Simulation summary

When Si substituting for N (site 3 of 4) in Sr2NbN3 (C2/c) (1 in 12) is calculated with HSE06, the substitutional energy is 3.46 eV.
We ran PBEsol on Na substituting for K in K2TcF6 (P-3) (1 in 6) and found that its substitutional energy is 0.67 eV.
When Au substituting for Pt in Ti6PtSn (Pm-3) (1 in 4) is calculated with PBEsol+SOC (remark: doubtful: it includes the strain energy of another functional's geometry), the substitutional energy is 0.78 eV.
We ran r2SCAN+rVV10 on a substitutional Ga impurity at the Mg site (Ga_Mg) (site 1 of 2) in trigonal Mg2SiO4 (P-3m1) (substituted fraction x = 1/12) and found that its substitutional energy is 4.81 eV.
When a substitutional Hg impurity at the Al site (Hg_Al) in cubic Al3Ti (substituted fraction x = 1/24) is calculated with r2SCAN, the substitutional energy is 0.58 eV.
We ran SevenNet-l3i5 (machine-learned potential) on a substitutional F impurity at the O site (F_O) (site 3 of 4) in monoclinic Ga4BaO7 (C2/c) (substituted fraction x = 1/14) and found that its substitutional energy is 0.44 eV.
We ran r2SCAN on a substitutional F impurity at the O site (F_O) in monoclinic BiRaO2I (C2/c) (substituted fraction x = 1/12) and found that its substitutional energy is -0.22 eV.
We ran BEEF-vdW on a substitutional N impurity at the O site (N_O) (site 2 of 4) in orthorhombic Bi3IrO7 (Cmcm) (substituted fraction x = 1/28) and found that its substitutional energy is 2.35 eV.
We ran r2SCAN+rVV10 on a substitutional Mg impurity at the Zn site (Mg_Zn) in hexagonal ZnZr4N3 (P63/mmc) (substituted fraction x = 1/6) and found that its substitutional energy is 0.59 eV.
We ran LDA on a substitutional Ga impurity at the P site (Ga_P) (site 2 of 2) in orthorhombic CdP2 (substituted fraction x = 1/16) (remark: doubtful: it includes the strain energy of another functional's geometry) and found that its substitutional energy is 1.24 eV.
We ran PET-OMAD-S (machine-learned potential) on a substitutional Pt impurity at the Mg site (Pt_Mg) in tetragonal MgGeP2 (I-42d) (substituted fraction x = 1/8) and found that its substitutional energy is 0.83 eV.
When a substitutional Ag impurity at the Au site (Ag_Au) in orthorhombic Sn2AuLi2 (Fddd) (substituted fraction x = 1/6) is calculated with r2SCAN, the substitutional energy is 0.75 eV.
When a substitutional Br impurity at the B site (Br_B) in tetragonal V3B2 (P4/mbm) (substituted fraction x = 1/12) is calculated with PET-MAD-S 1.6 (machine-learned potential), the substitutional energy is 4.72 eV.
We ran PET-OMAD-S (machine-learned potential) on a substitutional In impurity at the Zn site (In_Zn) (site 2 of 2) in tetragonal Zn4Pd5Zr (P4/mmm) (substituted fraction x = 1/16) and found that its substitutional energy is 0.33 eV.
We ran r2SCAN on a substitutional Fe impurity at the Cu site (Fe_Cu) in monoclinic GeCu2O4 (C2/c) (substituted fraction x = 1/8) and found that its substitutional energy is -1.18 eV.
When Si substituting for Ir in IrN2 (P21/c) (1 in 12) is calculated with rev-vdW-DF2 (remark: doubtful: it includes the strain energy of another functional's geometry), the substitutional energy is -1.39 eV.
When a substitutional Y impurity at the Zr site (Y_Zr) in hexagonal GaPtZr (P-62c) (substituted fraction x = 1/12) is calculated with PET-OMat-S (machine-learned potential), the substitutional energy is -0.17 eV.
We ran PBEsol on a substitutional Ag impurity at the Ir site (Ag_Ir) (6-fold site) in cubic Ir7Mn4Ge6 (Im-3m) (substituted fraction x = 1/14) (remark: not the ground state) and found that its substitutional energy is 2.14 eV.
We ran HSE06 on a substitutional Ru impurity at the Co site (Ru_Co) in cubic CoTaGe (F-43m) (substituted fraction x = 1/8) (remark: doubtful: it includes the strain energy of another functional's geometry) and found that its substitutional energy is 0.88 eV.
When Al substituting for Ga (site 2 of 5) in Ga5As4Sb (Cm) (1 in 15) is calculated with PBEsol (remark: doubtful), the substitutional energy is -0.22 eV.
When a substitutional Mg impurity at the Ge site (Mg_Ge) in hexagonal Y5Ge3 (P63/mcm) (substituted fraction x = 1/12) is calculated with MACE-MPA-0 (machine-learned potential), the substitutional energy is 2.70 eV.
We ran WC on a substitutional S impurity at the N site (S_N) in orthorhombic InTi3N (Cmmm) (substituted fraction x = 1/6) (remark: doubtful: it includes the strain energy of another functional's geometry) and found that its substitutional energy is 2.20 eV.
We ran MACE-MPA-0 (machine-learned potential) on a substitutional Zn impurity at the In site (Zn_In) in tetragonal InMnTi2 (P4/mmm) (substituted fraction x = 1/8) (remark: doubtful: it relaxed to a cell whose proportions differ from the given one's by over 8%) and found that its substitutional energy is -0.09 eV.
We ran r2SCAN on Cd substituting for Sn (4-fold site) in Ru3Sn7 (Im-3m) (1 in 28) (remark: doubtful) and found that its substitutional energy is 0.75 eV.
When a substitutional C impurity at the P site (C_P) (site 3 of 4) in trigonal AlGa2P2As (P3m1) (substituted fraction x = 1/12) is calculated with PBEsol (remark: doubtful), the substitutional energy is 2.83 eV.
We ran r2SCAN+SOC on a substitutional Bi impurity at the Te site (Bi_Te) (next to 2 Cd and 2 Hg) in monoclinic HgCd4S3Te2 (Cm) (substituted fraction x = 1/6) (remark: doubtful: it includes the strain energy of another functional's geometry) and found that its substitutional energy is 1.54 eV.
We ran SevenNet-l3i5 (machine-learned potential) on Cr substituting for Y in rock-salt YN (Fm-3m) (1 in 16) and found that its substitutional energy is 4.32 eV.
We ran SCAN+rVV10 on S substituting for N in LaHfNO2 (I212121) (1 in 6) (remark: doubtful: it includes the strain energy of another functional's geometry) and found that its substitutional energy is 1.96 eV.
When a substitutional Sn impurity at the Si site (Sn_Si) (6-fold site) in triclinic Al2Fe3Si3 (P-1) (substituted fraction x = 1/12) is calculated with r2SCAN+rVV10 (remark: doubtful: it includes the strain energy of another functional's geometry), the substitutional energy is 1.61 eV.
When a substitutional Ru impurity at the Ir site (Ru_Ir) in rutile-type IrO2 (substituted fraction x = 1/8) is calculated with optB88-vdW (remark: doubtful: it includes the strain energy of another functional's geometry), the substitutional energy is -1.01 eV.
When a substitutional Mo impurity at the vanadium site (Mo_V) (site 3 of 3) in trigonal Al2V3HfC2 (P3m1) (substituted fraction x = 1/12) is calculated with r2SCAN+SOC (remark: doubtful: it includes the strain energy of another functional's geometry), the substitutional energy is 0.53 eV.
We ran PBEsol on a substitutional Se impurity at the I site (Se_I) (site 1 of 2) in rhombohedral Pb2KRbI6 (R3) (substituted fraction x = 1/18) and found that its substitutional energy is 1.99 eV.